| formula | case | theory | remark | thermochemical threshold energy at 0 K [eV] |
|---|---|---|---|---|
| the gas-phase ion-pair formation e⁻ + SbFCl2 → SbCl2⁺ + F⁻ + e⁻ | - | ωB97M-V//ωB97X-D3(BJ) | not checked against measurements | 9.59 |
| the gas-phase dissociative ionization e⁻ + GeCl3(NMe2) → GeCl2(NMe2)⁺ + Cl + 2 e⁻ | - | B2GP-PLYP-D3(BJ)//ωB97X-D3(BJ) | not checked against measurements | 11.05 |
| gas-phase dissociative ionization e⁻ + HNEtMe → NEtMe⁺ (rearranged) + H + 2 e⁻ | parent molecule: ethylmethylamine | r2SCAN-D4//ωB97X-D3(BJ) | - | 9.05 |
| gas-phase ion-pair formation e⁻ + Me2SO → CH3S(O)CH2⁺ (rearranged) + H⁻ + e⁻ | parent molecule: dimethyl sulfoxide | B2GP-PLYP-D3(BJ)//ωB97X-D3(BJ) | not checked against measurements | 10.95 |
| the gas-phase dissociative electron attachment e⁻ + GeMe3(SMe) → GeMe3⁻ + SMe | - | r2SCAN-D4//ωB97X-D3(BJ) | not checked against measurements | 2.11 |
| the gas-phase dissociative electron attachment e⁻ + SiCl2(PH3) → SiCl(PH3) + Cl⁻ | - | PBE0-D3(BJ)//ωB97X-D3(BJ) | not checked against measurements | 0.54 |
| the gas-phase dissociative electron attachment e⁻ + GaH3(SMe2) → GaH3⁻ + Me2S | - | CCSD(T)//ωB97X-D3(BJ) | not checked against measurements | 0.44 |
| gas-phase dissociative electron attachment e⁻ + GeMe3(tBu) → GeMe3⁻ + tBu | - | r2SCAN-D4//ωB97X-D3(BJ) | not checked against measurements | 1.60 |